* ScIn2N3 (Immm): M08-HX theoretical energy band gap 4.78 eV